{"formula": "magnesium-doped cubic rocksalt AlN (18.8% of cation sites) with a compensating nitrogen deficiency of 6.25% of the N sites", "case": "stress-free, one quasi-random Al39Mg9N45 cell", "xc": "DFT (r2SCAN)", "remark": "not checked against measurements", "a [Å]": 4.111}
{"formula": "rock salt AlN with As on 4.17% of the anion sites", "case": "stress-free, Al48N46As2 cell", "xc": "DFT (LDA)", "remark": "not checked against measurements", "a [Å]": 4.076}
{"formula": "layered hexagonal AlN alloyed with Mg and Zr (16.7% and 16.7% of the cation sublattice, respectively), flat layers imposed", "case": "clamped to the wurtzite phase's (0001) plane at +3% biaxial strain, one quasi-random Al32Mg8Zr8N48 cell", "xc": "r2SCAN+rVV10", "remark": "not checked against measurements", "a [Å]": 3.340, "cell parameter c [Å]": 4.398}
{"formula": "(100)-oriented anatase TiO2/ZrO2 superlattice", "case": "3 and 1 cation planes in turn, stress-free, space group P21/m, the ideal anatase cell's axes", "xc": "DFT-PBEsol", "remark": "not checked against measurements", "lattice constant a [Å]": 3.814, "unit cell parameter b [Å]": 3.820, "unit-cell edge length c [Å]": 9.906, "volume per formula unit [Å³]": 36.07, "greatest deviation of any interaxial angle from 90° [°]": 1.2}
{"formula": "perovskite PbTiO3", "case": "(110) film at -2% biaxial strain, space group Pm, pseudocubic axes a ≤ b", "xc": "DFT (LDA)", "remark": "not checked against measurements; one mode may be slightly unstable", "lattice constant a [Å]": 3.905, "unit cell parameter b [Å]": 3.934, "unit-cell edge length c [Å]": 3.844, "volume per formula unit [Å³]": 59.02, "mean octahedron–anion–octahedron bond angle [°]": 168.7, "greatest deviation of any interaxial angle from 90° [°]": 2.2}
{"formula": "layered hexagonal AlN alloyed with Mg and Hf (16.7% and 16.7% of the cation sublattice, respectively), flat layers imposed", "case": "clamped to the wurtzite phase's (0001) plane at -2% biaxial strain, one quasi-random Al32Mg8Hf8N48 cell", "xc": "DFT-PBEsol", "remark": "not checked against measurements", "a [Å]": 3.179, "cell parameter c [Å]": 4.609}
{"formula": "zb-Al0.75Sc0.25N:Mg,Si with Mg on 4.17% and Si on 4.17% of cation sites", "case": "stress-free, one quasi-random Al32Sc12Si2Mg2N48 cell", "xc": "r2SCAN+rVV10", "remark": "not checked against measurements", "a [Å]": 4.494}
{"formula": "layered hexagonal AlN alloyed with In and Y (16.7% and 16.7% of the cation sublattice, respectively), flat layers imposed", "case": "stress-free, one quasi-random Al32In8Y8N48 cell", "xc": "DFT (r2SCAN)", "remark": "not checked against measurements", "a [Å]": 3.477, "cell parameter c [Å]": 4.518}